Simulation summary

At the PBEsol level, Al5InP2As3Sb (Cm) shows an enthalpy of mixing ΔH_mix from the Cm end members In6P2As3Sb and Al6P2As3Sb of 13.60 meV per atom.